Simulation summary

We ran r2SCAN+rVV10 on a short-circuited W(110)/Hf0.5Zr0.5O2(001)/W(110) capacitor with a polar Pca2_1 film (10 cation planes thick, ordered alloy, bcc W strained to fit the film, abrupt single-domain model, polarization counted from cubic fluorite, at the interface that the polarization points toward) (remark: not checked against measurements) and found that its area-normalised count of contacts from film hafnium to electrode tungsten is 15.1 per nm², its d_min(Hf_film–W_electrode) is 2.85 angstrom and its mean contact distance d(Hf_film–W_electrode) is 3.30 angstrom.